crystal & symmetry & system & method & remark & log10 of the equilibrium concentration per lattice site at 400 °C (stoichiometric crystal) & log10 of the equilibrium concentration per lattice site at 400 °C (0.2 at.% excess Rh) & log10 of the equilibrium concentration per lattice site at 400 °C (0.2 at.% excess Si) \\
\hline
rhodium silicide RhSi & P213, cubic & Si_Rh antisite paired with an Rh interstitial, lowest such form found & r2SCAN + dilute-defect thermodynamics with r2SCAN vibrations & not checked against measurements & -33.4 & -38.8 & -27.9 \\